Calculated properties

RuCd2H6 [Fm-3m, no. 225] by DFT-r2SCAN => r2SCAN gap without the coupling 3.19 eV